Computed values

We ran PBEsol on K<sub>2</sub>HfF<sub>4</sub>BrCl [Cm] (remark: doubtful: the cell and its end members may not have kept one structure) and found that its enthalpy of mixing ΔH<sub>mix</sub> from the C2/m end members K<sub>2</sub>HfF<sub>4</sub>Cl<sub>2</sub> and K<sub>2</sub>HfF<sub>4</sub>Br<sub>2</sub> is 3.069 meV/atom.